First-principles data

1. InSbSnS (R3m), (11-20) surface, 7.1 Å film: r²SCAN+rVV10 ionisation energy 4.76 eV
2. MgZn2S3 (Imm2), (010) surface, 5.8 Å film: r²SCAN ionisation energy 6.65 eV